Bi$_2$SnZn (I$\bar{4}$2d)
functional: DFT-r2SCAN
remark: without LO-TO splitting
maximum zone-center phonon frequency (no LO-TO splitting): 170 cm⁻¹